Task: estimate the r2SCAN + spin-orbit coupling result for CrGeON (No. 129).
Answer: m<sub>L</sub>(Cr) with spins along the a direction -0.019 μ_B

Q: What does r2SCAN meta-GGA give for a neutral La vacancy (V<sub>La</sub>) in LaScGe (No. 139) (La-rich) (remark: ends as Sc on La's site beside a vacancy of Sc)?
A: The defect formation enthalpy ΔH<sub>f</sub> is 2.2 eV.

Task: estimate the PBE0 result for a N dopant on an O site complexed with a Mg dopant on an Al site (N<sub>O</sub>–Mg<sub>Al</sub>) in rhombohedral perovskite LaAlO<sub>3</sub>.
Answer: binding energy E<sub>b</sub> (energy released on pairing) for Mg<sub>Al</sub><sup>0</sup> + N<sub>O</sub><sup>+4</sup> → (Mg<sub>Al</sub>-N<sub>O</sub>)<sup>+4</sup> 1.20 eV, binding energy E<sub>b</sub> (energy released on pairing) for Mg<sub>Al</sub><sup>-1</sup> + N<sub>O</sub><sup>+4</sup> → (Mg<sub>Al</sub>-N<sub>O</sub>)<sup>+3</sup> 1.36 eV, binding energy E<sub>b</sub> (energy released on pairing) for Mg<sub>Al</sub><sup>-1</sup> + N<sub>O</sub><sup>+3</sup> → (Mg<sub>Al</sub>-N<sub>O</sub>)<sup>+2</sup> 0.61 eV, binding energy E<sub>b</sub> (energy released on pairing) for Mg<sub>Al</sub><sup>-1</sup> + N<sub>O</sub><sup>0</sup> → (Mg<sub>Al</sub>-N<sub>O</sub>)<sup>-1</sup> -0.19 eV and binding energy E<sub>b</sub> (energy released on pairing) for Mg<sub>Al</sub><sup>-1</sup> + N<sub>O</sub><sup>-1</sup> → (Mg<sub>Al</sub>-N<sub>O</sub>)<sup>-2</sup> -0.48 eV

Q: What does r2SCAN meta-GGA give for a neutral Zr vacancy (V<sub>Zr</sub>) in ZrMoSi (No. 62) (Zr-rich)?
A: The formation energy of the unrelaxed defect is 4.52 eV.

Q: What does r2SCAN+rVV10 give for Ti<sub>2</sub>AlN(0001) deposited on Cu<sub>3</sub>NbS<sub>4</sub>(110) (remark: this method failed a lab check: work of separation)?
A: The work of separation is 2.96 J m⁻².

Task: estimate the HSE06 + spin-orbit coupling result for BaP<sub>8</sub> (No. 2).
Answer: thermopower S at 900 K (undoped, direction of second-highest electrical conductivity) -94 uV/K

Q: What does r2SCAN + spin-orbit coupling give for MnCoRh<sub>2</sub> (No. 123)?
A: The magnetic anisotropy constant K is 1.29 MJ/m³, the MCA energy is 0.22 meV per magnetic atom, the anisotropy field is 1.9 T, the κ (magnetic hardness) is 0.73 and the theoretical maximum energy product is 608 kJ/m³.

Q: What does HSE06 hybrid DFT give for TlSn<sub>5</sub>Br<sub>12</sub> (No. 12)?
A: The computed band gap is 0.2 eV.

Q: What does HSE06 hybrid DFT give for antisite Si on the O site (Si<sub>O</sub>) in Si<sub>4</sub>N<sub>2</sub>O<sub>5</sub> glass (mean over sites) (remark: this method missed its lab check in oxides; a learned potential made the glass; HSE06 spreads holes too much in silica; often inside a band)?
A: The vertical level position in the gap measured from E<sub>V</sub>, charge change +1 to +2 is -0.61 eV, the +1 → +2 charge transition level below the conduction band bottom, atoms fixed in the relaxed structure of charge state +1 is 6.09 eV, the vertical level position in the gap measured from E<sub>V</sub>, charge change 0 to -1 is 5.35 eV, the 0 → -1 charge transition level below the conduction band bottom, atoms fixed in the relaxed structure of charge state 0 is 0.13 eV, the vertical level position in the gap measured from E<sub>V</sub>, charge change -1 to -2 is 5.75 eV and the -1 → -2 charge transition level below the conduction band bottom, atoms fixed in the relaxed structure of charge state -1 is -0.29 eV.

Task: estimate the GW (G₀W₀@r2SCAN) result for AgSnF<sub>5</sub> (No. 15).
Answer: computed min. direct gap 5.34 eV, computed E<sub>g</sub> (with SOC) 5.26 eV and computed lowest direct energy gap with spin–orbit effects 5.26 eV

Task: estimate the r2SCAN + spin-orbit coupling result for Ti<sub>3</sub>Fe<sub>2</sub>Cu (No. 123).
Answer: m<sub>L</sub>(Fe) with spins along the c direction 0.029 μ_B and m<sub>L</sub>(Fe) with spins along the a direction 0.028 μ_B

Q: What does HSE06 + spin-orbit coupling give for valence-band holes in Cs<sub>2</sub>Pt<sub>3</sub>Se<sub>4</sub> (No. 69)?
A: The (S²σ/τ)_max at T = 300 K is 4.4 ×10¹⁰ W/(m K² s), the (S²σ/τ)_max at T = 600 K is 11 ×10¹⁰ W/(m K² s) and the (S²σ/τ)_max at T = 900 K is 15 ×10¹⁰ W/(m K² s).

Q: What does HSE06 + spin-orbit coupling give for the AlP<sub>0.4375</sub>Sb<sub>0.5625</sub>/In<sub>0.875</sub>Ga<sub>0.125</sub>P heterojunction on a (001) InP substrate (remark: the electron barrier from the first layer into the second and hole barrier from the first layer into the second missed their lab checks)?
A: The band offset CBM(In<sub>0.875</sub>Ga<sub>0.125</sub>P) − CBM(AlP<sub>0.4375</sub>Sb<sub>0.5625</sub>) is -0.455 eV.

Task: estimate the r2SCAN meta-GGA result for Zr3Cu2Al (P4/mmm).
Answer: elastic stiffness C12 81.0 GPa and elastic stiffness C44 56.2 GPa

Task: estimate the r2SCAN meta-GGA result for Au-197 Moessbauer spectrometry of AuInGeS<sub>3</sub> (No. 63).
Answer: Au quadrupole splitting -4.57 mm/s, zz component of the Au electric-field-gradient tensor in its principal axis system -43.0 ×10²¹ V/m² and asymmetry parameter of the electric field gradient at Au 0.11

Q: What does r2SCAN meta-GGA give for Ni2RuIrAl4 (R-3m)?
A: The zz component of the Ir electric-field-gradient tensor in its principal axis system is 2.76 ×10²¹ V/m², the asymmetry parameter of the electric field gradient at Ir is 0.00, the absolute value of the nuclear quadrupole coupling constant of iridium is 54.5 MHz and the max. NQR freq. (Ir) is 27.3 MHz.